r²SCAN run on KCu4Se3 [P4/mmm], uniaxial strain ∥ [100]: +2.4%, transverse dimensions constant finished: electronic DOS in a window of about ±0.2 eV centered on the Fermi energy = 0.438 states/eV per atom, strain energy = 2.410 meV/atom, axial stress under uniaxial loading (tensile positive) = 1.779 GPa
GGA-PBE run on ordered Sn0.5Ge0.2Si0.3 [R3m], uniaxial strain ε = +1.5% along [0001] finished: electronic DOS in a window of about ±0.2 eV centered on the Fermi energy = 0.109 states/eV per atom, strain energy = 1.638 meV/atom, axial stress under uniaxial loading (tensile positive) = 1.237 GPa
GGA-PBEsol run on nickel monosilicide [Pmmn] finished: electronic DOS in a window of about ±0.2 eV centered on the Fermi energy = 0.276 states/eV per atom, mean Fermi speed = 5.912 10⁵ m/s
PBE+D3(BJ) run on SbVF8 [C2/m], lattice parameters set to SbTaF8 values finished: electronic DOS in a window of about ±0.2 eV centered on the Fermi energy = 0.318 states/eV per atom, spin polarization near the Fermi level = 67.89 %, largest atomic spin magnetic moment = 0.502 μ_B
GGA-PBEsol run on MoRu [P4/mmm] finished: electronic DOS in a window of about ±0.2 eV centered on the Fermi energy = 1.042 states/eV per atom, mean Fermi speed = 6.120 10⁵ m/s, polycrystalline shear modulus in the Voigt-Reuss-Hill approximation = 134.0 GPa, E_VRH = 350.9 GPa, elastic stiffness constant C11 = 543.3 GPa, elastic stiffness constant C12 = 127.7 GPa
RPBE run on PtRhCo2 [R-3m] finished: electronic DOS in a window of about ±0.2 eV centered on the Fermi energy = 1.187 states/eV per atom, mean Fermi speed = 3.402 10⁵ m/s, spin polarization near the Fermi level = -52.29 %, largest atomic spin magnetic moment = 1.892 μ_B
GGA-PBEsol run on Ti2PdZn [P4/mmm], +1% (001) biaxial strain finished: electronic DOS in a window of about ±0.2 eV centered on the Fermi energy = 1.064 states/eV per atom, mean Fermi speed = 2.708 10⁵ m/s, strain energy = 0.746 meV/atom, average in-plane normal stress (+ tensile, − compressive) = 0.835 GPa
r²SCAN run on LiMg2 [P-3m1], uniaxial strain ε = +0.75% along [11-20] finished: electronic DOS in a window of about ±0.2 eV centered on the Fermi energy = 0.409 states/eV per atom
AM05 run on PbTi2HfO6 [P4/mmm], lattice parameters set to BaTi2HfO6 values finished: electronic DOS in a window of about ±0.2 eV centered on the Fermi energy = 0.613 states/eV per atom
LAK run on ordered W0.5Mo0.5 [R3], -3.6% (10-10) biaxial strain finished: electronic DOS in a window of about ±0.2 eV centered on the Fermi energy = 0.424 states/eV per atom
r²SCAN run on TiNbS3Te [P3m1], lattice parameters set to TiReS3Te values finished: electronic DOS in a window of about ±0.2 eV centered on the Fermi energy = 0.648 states/eV per atom
r2SCAN+rVV10 run on TiWO5 [Amm2] finished: electronic DOS in a window of about ±0.2 eV centered on the Fermi energy = 0.074 states/eV per atom
PBE+D3(BJ) run on CoSnH3 [Cmcm], uniaxial strain ε = -1.5% along [001] finished: electronic DOS in a window of about ±0.2 eV centered on the Fermi energy = 0.388 states/eV per atom, strain energy = 0.754 meV/atom, axial stress under uniaxial loading (tensile positive) = -1.413 GPa
r²SCAN run on ordered Zr0.5Ti0.5N [P4/mmm], under an applied pressure of 3 GPa finished: electronic DOS in a window of about ±0.2 eV centered on the Fermi energy = 0.414 states/eV per atom, mean Fermi speed = 7.326 10⁵ m/s
GGA-PBE run on ordered Hf0.5Zr0.5N [P4/nmm] finished: electronic DOS in a window of about ±0.2 eV centered on the Fermi energy = 0.313 states/eV per atom, polycrystalline shear modulus in the Voigt-Reuss-Hill approximation = 153.1 GPa, E_VRH = 383.1 GPa, elastic stiffness constant C11 = 452.4 GPa, elastic stiffness constant C12 = 205.7 GPa, elastic stiffness constant C13 = 112.0 GPa
GGA-PBE run on Pb2TiTaO6 [P4/mmm] finished: electronic DOS in a window of about ±0.2 eV centered on the Fermi energy = 0.313 states/eV per atom, spin polarization near the Fermi level = 24.17 %